Simulation summary

RPBE run on Sb replacing Si at the (101) twin boundary in NiSi with the MnP structure, area per solute atom of 1.01 nm² (remark: not checked against measurements) finished: segregation energy from a substitutional site in bulk NiSi (negative if bound) (most stable site) = -0.69 eV